Within DFT-r2SCAN, the $\mathrm{F_{i}}^{×}$ defect in CdCoC$_2$O$_6$ in R$\bar{3}$ (40 atoms per supercell) is found to have a M$_{tot}$ per cell of 13 μB and a maximum site-projected spin moment of 2.802 μB. The $\mathrm{W_{Cr}}$ defect in strontium chromate(VI) in I4$_1$/a (1/4 substitution) was studied in DFT-HSE06, where its unit-cell edge length a equals 5.273 Å, its lattice parameter c equals 12.28 Å, its average distance from the dopant site to its 4 nearest neighbors equals 1.772 Å and its change in average atomic volume equals 2.054 %. Within DFT-r2SCAN, a (1 0 1)-oriented surface of Y$_5$Au$_4$Al in P4/mmm (13.9 Å thick layer) is found to have an average nearest-neighbour interatomic distance of 2.998 Å, a separation of the film's two opposite outermost atomic planes of 13.06 Å and a minimum nearest-neighbour distance of 2.881 Å. Th$_2$NBiO in I$\bar{4}$m2 was studied in DFT-PBEsol, where its ΔH$_f$ equals -2.21 eV per atom. A (1 1 0)-oriented surface of Mg$_3$Zn$_3$Ga$_2$ in Cmcm (7.7 Å thick layer) was studied in WC (remark: doubtful: it includes the strain energy of another functional's geometry), where its surface formation energy equals 0.96 J m-2. The $\mathrm{Au_{Ir}}$ defect (site 1 of 3) in La$_2$Ir$_4$NiGe$_3$ in P$\bar{4}$m2 (1/12 substitution) was studied in DFT-r2SCAN, where its substitutional energy equals 1.17 eV. The $\mathrm{Ga_{Zn}}$ defect in CdHg$_2$ZnS$_4$ in I$\bar{4}$2m (1/4 substitution) was studied in DFT (LDA), where its calculated HOMO-LUMO gap equals 0.000 eV and its calculated largest E$_g$ near the Fermi energy equals 0.230 eV. Within r2SCANh, NaHf$_2$VF$_{11}$ in C2/m is found to have a calculated largest E$_g$ near the Fermi energy of 5.396 eV, a calculated HOMO-LUMO gap of 3.485 eV and a maximum site-projected spin moment of 2.448 μB. The $\mathrm{N_{O}}$ defect (4-fold site) in BaTiAs$_2$O$_8$ in P$\bar{3}$ (1/24 substitution) was studied in LC-ωPBE, where its M$_{tot}$ per cell equals 1 μB and its maximum site-projected spin moment equals 0.588 μB. Within PET-OMat-S (machine-learned potential), Ir$_2$PtCo$_3$ in P4/mmm is found to have a mean atomic volume of 12.8 Å³/atom. Within DFT (LDA), a (1 1 0)-oriented surface of NbMo$_2$ in I4/mmm (13.4 Å thick layer) is found to have an electronic density of states near the Fermi level (within about 0.2 eV) of 0.680 states/eV per atom. Within DFT-PBEsol, the (001) surface of MgInBr3 in Pnma (22.7 Å film) is found to have an electron affinity χ of 3.82 eV.